Computed values

At the RPBE level, a (100) slab of AgIn3Sb2Te2 (space group No. 115) (remark: on the In2SbTe side of (100), C next to In, O to In and Sb) shows a dissociative adsorption barrier of gas-phase CO2 (RPBE) of 2.139 eV and an ETS for CO2 dissociation in RPBE of 2.13 eV. According to RPBE, a (001) slab of In5Bi2Te (space group No. 8) (remark: on the In side of (001), next to In) has a dissociative adsorption barrier of gas-phase CO2 (RPBE) of 2.013 eV and an ETS for CO2 dissociation in RPBE of 2.01 eV. According to RPBE, a (0001) slab of Pt3Se4 (space group No. 166) (remark: on the first side of (0001), nearest to Se) has a dissociative adsorption barrier of gas-phase CO2 (RPBE) of 3.58 eV, an E_ads(dissociated CO2, adjacent fragments, RPBE) of 2.76 eV and an ETS for CO2 dissociation in RPBE of 3.58 eV. According to RPBE, a (20-1) slab of AsTeSe (space group No. 12) (remark: on (20−1), C nearest to Te, O to As) has a dissociative adsorption barrier of gas-phase CO2 (RPBE) of 2.533 eV, an E_ads(dissociated CO2, adjacent fragments, RPBE) of 2.28 eV and an ETS for CO2 dissociation in RPBE of 2.53 eV. At the RPBE level, a (01-12) slab of InGeSb (space group No. 164) (remark: on (01−12), nearest to Ge) shows a dissociative adsorption barrier of gas-phase CO2 (RPBE) of 1.938 eV, an E_ads(dissociated CO2, adjacent fragments, RPBE) of 1.65 eV and an ETS for CO2 dissociation in RPBE of 1.94 eV. At the RPBE level, a (31-3) slab of In5Sn2Bi5 (space group No. 12) (remark: on (31−3), C next to In, O to In and Sn) shows a dissociative adsorption barrier of gas-phase CO2 (RPBE) of 1.949 eV and an ETS for CO2 dissociation in RPBE of 1.95 eV. According to RPBE, the (111) surface of Li2FeGaO4 (space group P2/m) (remark: on (111), C next to Ga, O to Fe) has a dissociative adsorption barrier of gas-phase CO2 (RPBE) of 2.796 eV and an ETS for CO2 dissociation in RPBE of 2.80 eV. At the RPBE level, a (001) slab of RbCuSn3 (space group No. 107) (remark: on the Cu side of (001), C next to Cu, O to Cu and Sn) shows a dissociative adsorption barrier of gas-phase CO2 (RPBE) of 1.722 eV and an E_ads(dissociated CO2, adjacent fragments, RPBE) of 1.01 eV. At the RPBE level, a (110) slab of ordered In0.75Ga0.25Sb (space group No. 215) (remark: on (110), next to In) shows a dissociative adsorption barrier of gas-phase CO2 (RPBE) of 1.47 eV and an ETS for CO2 dissociation in RPBE of 1.47 eV. At the RPBE level, a (10-1) slab of Sm2GaGe (space group No. 11) (remark: on (10−1), with the saddle 0.76 eV below the gas) shows a dissociative adsorption barrier of gas-phase CO2 (RPBE) of 0.00 eV. According to RPBE, the (14-50) surface of Sc3Pd4 (space group R-3) (remark: on (14−50)) has a dissociative adsorption barrier of gas-phase CO2 (RPBE) of 0.00 eV. At the RPBE level, the (10-10) surface of Nd5GaBi3 (space group P63/mcm) (remark: on (10−10), with the saddle 0.51 eV below the gas) shows a dissociative adsorption barrier of gas-phase CO2 (RPBE) of 0.00 eV. At the RPBE level, a (102) slab of Ga2GeTe (space group No. 122) (remark: on (102), C next to Ge, O to Ga) shows a dissociative adsorption barrier of gas-phase CO2 (RPBE) of 1.38 eV. According to RPBE, a (001) slab of Zr5TcZn4 (space group No. 123) (remark: on the Zr side of (001), with the saddle 2.26 eV below the gas) has a dissociative adsorption barrier of gas-phase CO2 (RPBE) of 0.00 eV. At the RPBE level, a (101) slab of Cu2SeCl (space group No. 122) (remark: on the Cu side of (101), C next to Cu, O to Cu and Se) shows a dissociative adsorption barrier of gas-phase CO2 (RPBE) of 2.981 eV, an E_ads(dissociated CO2, adjacent fragments, RPBE) of 2.78 eV and an ETS for CO2 dissociation in RPBE of 2.98 eV.